## P2YZr [P4/mmm]
OFR2 results
average DOS within approximately ±0.2 eV of the Fermi level: 0.341 states/eV per atom
Fermi velocity averaged over the Fermi surface: 7.170 10⁵ m/s

## Cs2SrGe2Se2S2 [C2/m]
r²SCAN results
remark: without LO-TO splitting
highest optical phonon frequency at Γ: 314 cm^-1

## o-HfO2 [Pca21], ε_biax = -3% in the (001) plane, all other strains zero
r²SCAN results
calculated E_gap: 5.0 eV
experiment: unstrained HfO2 (monoclinic, P21/c): band gap = 5.8 eV

## WAs2 [P-6m2]
MACE-MPA-0 (machine-learned potential) results
stiffness matrix element C44: 15.39 GPa
Poisson's ratio (Hill): 0.362
longitudinal sound velocity v_l (polycrystalline): 4.143 km s⁻¹
v_t (polycrystal): 1.929 km s⁻¹
elastic Debye temperature θ_D: 242.9 K

## pyrochlore Ca2O7Ta2, -4.5% [111] uniaxial strain, lateral dimensions fixed
GGA-PBEsol results
remark: doubtful
static dielectric constant: 72
experiment: unstrained Ca2O7Ta2 (monoclinic weberite polytype): static permittivity = 22.6 (ceramic, microwave frequency, corrected for porosity)

## In3Ga2P3As2 [Imm2]
HISS results
calculated minimum vertical band gap: 1.637 eV

## Ge2MgPb2S5 [R3m]
PET-OMat-S (machine-learned potential) results
ΔH_f: -0.5 eV/atom

## AlAuHf [P63/mmc]
DFT-LDA results
remark: doubtful: it includes the strain energy of another functional's geometry
ΔH_f: -0.6 eV/atom

## In2Pd [I4/mcm]
r²SCAN results
calculated E_gap: 0.0 eV

## La2GaSn2Ge [P-6m2]
HSE results
calculated E_gap: 0.0 eV

## IrTa2 [I4/mcm]
DFT-LDA results
volume: 17 Å^3/atom

## GeBi2Se4 [R3m]
rVV10 results
volume: 29 Å^3/atom

## AlCu2Y [R-3m]
HSE results
average DOS within approximately ±0.2 eV of the Fermi level: 0.298 states/eV per atom
Fermi velocity averaged over the Fermi surface: 7.795 10⁵ m/s

## L12 Pd3Pt
DFT-LDA results
volume: 14 Å^3/atom

## BIr [P-6m2]
optB88-vdW results
remark: without LO-TO splitting
highest optical phonon frequency at Γ: 524 cm^-1

## ordered CaMgSn0.5Ge0.5 [Imma]
MACE-MPA-0 (machine-learned potential) results
ΔH_f: -0.5 eV/atom